crystal	symmetry	method	highest polar longitudinal frequency [cm-1]
BiO₆PZn₂	#62	r2SCAN	1128